First-principles data

Task: estimate the r²SCAN result for GeLi2S4Zn in No. 7.
Answer: electronic permittivity 4.58, ionic permittivity 2.64, refractive index 2.14, birefringence 0.049, reflectance below the gap 0.132 and electronic polarisability 20.8 Å³ per formula unit

Q: What does r²SCAN give for the lanthanum copper fluoride LaCu2F6 in No. 12?
A: The mean on site force constant (La) is 193 N/m, the mean on site force constant (Cu) is 128 N/m and the mean on site force constant (F) is 76 N/m.

Q: What does r²SCAN + SOC give for hole-type charge carriers in indium selenide InSe3 in No. 1 (remark: The undoped crystal's own electrons and holes change the coefficient by 10 μV/K or more up to 10¹⁹ per cm³ at 900 K, and the second set's often at heavier doping and lower temperature too. Those values, of which some even have their sign reversed, hang on the gap, and on giving electrons and holes the same relaxation time. r2SCAN usually makes a gap too narrow. HSE06 gives these bands a gap of 1.40 eV)?
A: The Seebeck coefficient at 600 K (doping 1e+18 per cm³) is 697 μV/K, the Seebeck coefficient at 600 K (doping 1e+19 per cm³) is 503 μV/K, the Seebeck coefficient at 600 K (doping 1e+20 per cm³) is 306 μV/K and the Seebeck coefficient at 600 K (doping 1e+21 per cm³) is 122 μV/K.

Q: What does r²SCAN give for the zirconium platinum indium antimonide Zr2Pt2InSb in No. 122 (T/K = 300)?
A: The lattice thermal conductivity within one 100 nm grain (a) is 7.4 W/(m K), the lattice thermal conductivity within one 100 nm grain (b) is 7.4 W/(m K) and the lattice thermal conductivity within one 100 nm grain (c) is 6.7 W/(m K).